Calculated properties

Q: What does r²SCAN + T-matrix and Boltzmann transport give for a C-on-Al substitution in B3 aluminum arsenide (charge +1, no free-carrier scattering, 1e20 defects/cm³) (remark: this method missed its lab check on dopants that give free carriers; the defect's scattering is probably a little low)?
A: The lattice thermal conductivity κL at 300 K including only the force-constant perturbation of the defect is 50.3 W/(m·K).

Task: estimate the harmonic transition-state theory on RPBE//rev-vdW-DF2 result for the reaction MoOF4* → MoF4* + O* on Mo(321) (remark: it probably has a faster way to split; no saddle, as the path falls straight to the products).
Answer: log10 of the forward rate constant in s⁻¹ at 200 °C 9.0, log10 of the forward rate constant in s⁻¹ at 300 °C 9.6, log10 of the forward rate constant in s⁻¹ at 400 °C 10.0, log10 of the backward rate constant in site⁻¹ s⁻¹ at 300 °C and unit coverages 0.1 and log10 of the fraction of gas-phase collisions with the surface that lead to reaction at 300 °C 0.0

Task: estimate the ωB97M-V//r²SCAN+rVV10 result for the reaction O-H* + Mo(C6H6)2 → O-Mo(C6H6)(C6H6·H)* on amorphous HfO₂ surface bearing 6.7 OH groups per nm² (1.19 nm² cell) (remark: r2SCAN+rVV10 missed its lab check on barriers; a lower path may exist; a structure isn't fully relaxed; one patch of a glass that a learned potential made).
Answer: transition-state energy referenced to the reactants at infinite separation 0.85 eV

Q: What does optB88-vdW//rev-vdW-DF2 give for the reaction RuOF2* → RuOF* + F* on Ru(0001) (remark: the same calculation in rev-vdW-DF2 missed its lab check)?
A: The activation energy from the adsorbed reactant is 0.21 eV and the saddle-point energy with respect to the gaseous reactant is -3.99 eV.